Ta-adsorbed fcc Cu(110), 1 Ta atom per simulation cell (in-plane cell area 108 Å²) was studied in r2SCAN meta-GGA, where its d(Cu–Ta), mean over bonds between added atoms and substrate equals 2.64 angstrom.